DFT results

1. gaseous SeCl(OiPr), name: chloro(isopropoxo)selenium: binary-encounter-Bethe (BEB) theory on Hartree-Fock orbitals with an ωB97M-V threshold (remark: not checked against measurements) peak electron-impact TICS 15.9 Å², incident electron energy at maximum ionization cross section 75 eV
2. two-atom system of uncharged Ga and Hf in free space, lowest-energy electronic solution found, vs. two non-interacting atoms: scalar-relativistic PBE0 (remark: not checked against measurements) interaction energy ΔE_int at 0.8 Å 443.0 eV, interaction energy ΔE_int at 0.9 Å 267.5 eV
3. Si(100)-p(2×2) (clean, buckled dimers), surface Si atom (bonded to 3 Si, and to C of the adsorbate; 0.4 Å below the adsorbate-free surface's top heavy atom) beside intact adsorbed COS, coverage 0.85 × 10¹⁴ cm⁻²: r2SCAN ΔSCF on r2SCAN+rVV10 geometries (remark: its lab check passed, but had no case like this; partly dissociated, with a bond stretched by over 18%) Si 2p3/2 BE (vs. E_vac of the adsorbate-free surface, one-point calibration to experiment) 104.51 eV, Si 2p3/2 CLS relative to the substrate component 0.26 eV, initial-state term of ΔEB(Si 2p3/2) relative to the substrate line 0.13 eV, final-state relaxation term in BE(Si 2p3/2) − BE(substrate Si 2p3/2) 0.13 eV
4. initially bare GaN(10-10), after adsorbing 9.1 HCl per nm², removal of one surface atom as GaCl3(g), 0.99 nm² cell: r2SCAN+rVV10 (remark: not checked against measurements; a rebuilt layer, which a real surface needn't reach; an upper bound) E_removal (easiest site found, any ligands from the surface) 0.66 eV
5. low-cristobalite SiO2 (101) facet terminated by single silanols at 4.9/nm², surface O atom (bonded to 2 Si, and to La of the adsorbate; 1.7 Å below the adsorbate-free surface's top heavy atom) beside the adsorbed product of the step La-O-H* + HfCl4 → La-O-HfCl3* + HCl (earlier: LaCp3 binds at O-H and loses Cp as CpH, then H2O replaces the grafted group's Cp with OH, releasing CpH (twice)), coverage 0.61 × 10¹⁴ cm⁻²: PBEsol ΔSCF on r2SCAN+rVV10 geometries (remark: its lab check passed, but had no case like this; the product may have lower forms) O 1s BE (vs. E_vac of the adsorbate-free surface, one-point calibration to experiment) 538.23 eV, O 1s CLS relative to the substrate component 0.29 eV
6. scission of surface-bound Rh(CH2CHCH2)(CO) into surface-bound Rh(CH2CHCH2) and CO on Rh(111): r2SCAN+rVV10//rev-vdW-DF2 (remark: this method puts whole depositions too far uphill; the slab's lower magnetic state isn't used) reaction energy at infinite separation of the adsorbed species 0.12 eV
7. adsorbate-free W(110), Cl atom (bonded to 3 W of the surface) of reacted AlMe2Cl (split into C2H6Al (on W) and Cl (on W)), coverage 0.88 × 10¹⁴ cm⁻²: RPBE ΔSCF on r2SCAN+rVV10 geometries (remark: not checked against measurements; other products may be lower) core-level Cl 2p3/2 binding-energy shift (relative to Cl bonded to Al in gaseous AlMe2Cl, after adding the adsorbate-free surface's work function) -0.91 eV
8. Co/1T-PtSe2 monolayer (single adatom), before reaction with the surface: HSE06+D3(BJ)//r2SCAN+rVV10 (remark: the same calculation in r2SCAN+rVV10 missed its lab check; rests on an intact structure that is metastable against reacting with the surface; the program warned about an electronic state) energy required to remove the adatom from the surface to vacuum as a free atom 1.67 eV